Computed values

Q: What does DFT (r2SCAN) give for Ca3GaAs3 (space group Pnma)?
A: The volume per atom is 24.6 Å³/atom.

Experimentally, PbI2 (P-3m1) has a band gap of 2.3 eV.
Task: estimate the hybrid DFT (HSE06) result for orthorhombic lead iodide (space group Pmma, #51).
Answer: calculated electronic band gap 2.47 eV

Q: What does hybrid DFT (HSE06) give for YSiB3O8 (space group P21/c)?
A: The calculated electronic band gap is 7.12 eV.

Q: What does r²SCAN+rVV10 give for cubic Cs₄Sn₇Sb₁₂ (space group P4̄3n, #218)?
A: The magnetic moment is 0.00 μ_B/atom.